First-principles data

When adsorbed CH4 on bare Pd(111) (coverage 0.95 × 10¹⁴ cm⁻², molecular state) is calculated with r2SCAN+rVV10, the shortest bond from adsorbate H to surface Pd is 2.35 Å and the largest change in C-H bond length on adsorption is 0.013 Å.